Simulation summary

DFT-r2SCAN predicts that an O atom (bonded to 4 In; 3.58 Å from the defect) at an O vacancy with one H 3.3 Å away (charge -1; as H on metal; the missing O was bonded to 2 Ga and 1 Zn; the metals nearest to the vacant site are Ga at 1.6 Å, In at 2.0 Å, Ga at 2.2 Å, Zn at 3.3 Å and In at 3.7 Å) in amorphous In-Ga-Zn oxide (In:Ga:Zn = 10:1:1) (remark: such values missed their lab check; a learned potential made the glass; it may ionize in a larger cell; metals trap two of the electrons, and in HSE06 such forms are almost never as stable as charge +1; includes a lasting rearrangement of the glass) has a quadrupole coupling C_Q of ¹⁷O of -1.89 MHz and a field-gradient asymmetry η of 0.64.